Ba2WO4 (#139); sX-LDA; calculated band gap 0.00 eV
Cs2PdH6 (#225); r2SCAN (remark: without LO-TO splitting); maximum zone-center phonon frequency (no LO-TO splitting) 1961 cm^-1
MgRh2Al (#225); LDA; N(E) within ~0.2 eV of EF 0.278 states/eV per atom; average band velocity magnitude at EF 8.363 10⁵ m/s
BaPdNiSi (#160); MACE-MPA-0 (machine-learned potential); C44 14.87 GPa; Poisson's ratio (Voigt–Reuss–Hill average) 0.331; longitudinal wave speed cL in a polycrystal 3.955 km s⁻¹; S-wave velocity of the polycrystalline material 1.988 km s⁻¹; Debye temperature derived from elastic moduli 237.3 K